Simulation summary

When the (0001) surface plane of TaMo6 intermetallic in R-3m (19.1 Å film) is calculated with PET-MAD-S 1.6 (machine-learned potential), the surface energy is 3.4 J/m2.
We ran HSE on a slab cut parallel to the (110) plane of strontium iron nitride (SrFeN2) (about 9 Å thick (on the ordered crystal's own axes), with P for the outermost N) and found that its DOS within ~0.2 eV of EF is 0.278 states/eV per atom.
We ran GGA-PBEsol on the (11-20) surface plane of ScZr2Rh4Zn intermetallic in R-3m (9.0 Å film) and found that its workfunction is 4.2 eV.
We ran r2SCAN+SOC on the (111) surface plane of In3Sn intermetallic in Pm-3m (8.1 Å film) (remark: doubtful) and found that its DOS within ~0.2 eV of EF is 0.369 states/eV per atom.